MgB in R-3m, neutral V_{B} defect, 52-atom cell
functional: r²SCAN
avg. 1NN radial relaxation around the defect (+ outward, − inward): 0.231 Å
displacement d_max of the most displaced host atom: 0.231 Å

ordered Sn0.3125Ge0.6875 in P-4m2, neutral V_{Sn} defect (site 3 of 3), 32-atom cell
functional: r²SCAN
avg. 1NN radial relaxation around the defect (+ outward, − inward): -0.873 Å
displacement d_max of the most displaced host atom: 3.206 Å

Ti3NbGe8 in C222, neutral V_{Ti} defect (site 2 of 2), 24-atom cell
functional: r²SCAN
avg. 1NN radial relaxation around the defect (+ outward, − inward): -0.035 Å
displacement d_max of the most displaced host atom: 0.123 Å

Sc2InN3 in Pmmm, neutral V_{N} defect (site 1 of 4), 24-atom cell
functional: r²SCAN
avg. 1NN radial relaxation around the defect (+ outward, − inward): 0.050 Å
displacement d_max of the most displaced host atom: 0.131 Å

ordered Zr0.75Ti0.25Te2 in C2/m, neutral V_{Te} defect (site 4 of 4), 24-atom cell
functional: r²SCAN+D3(BJ)
avg. 1NN radial relaxation around the defect (+ outward, − inward): 0.036 Å
displacement d_max of the most displaced host atom: 0.042 Å

ordered CdS0.25Se0.75 in Amm2, neutral V_{Cd} defect (next to 2 S and 2 Se), 32-atom cell
functional: r²SCAN
avg. 1NN radial relaxation around the defect (+ outward, − inward): -0.077 Å
displacement d_max of the most displaced host atom: 0.149 Å

ScGaAlN3 in P6_3mc, neutral V_{Al} defect, 36-atom cell
functional: r²SCAN
avg. 1NN radial relaxation around the defect (+ outward, − inward): 1.255 Å
displacement d_max of the most displaced host atom: 1.606 Å

Y5AgCu2 in I4/mcm, neutral Cu_{Y} defect (12-fold site), 32-atom cell
functional: r²SCAN
avg. 1NN radial relaxation around the defect (+ outward, − inward): -0.128 Å
displacement d_max of the most displaced host atom: 0.579 Å